DFT results

1. VTlF2, thin (11-20)-oriented layer, ≈10-Å-thick layer with the outermost Tl substituted by Al, indices in the ordered crystal's lattice basis: r2SCAN (remark: doubtful) D(E) averaged from about 0.2 eV below to about 0.2 eV above EF 0.169 states/eV per atom, spin polarisation of the electronic states near the Fermi level 10.18 %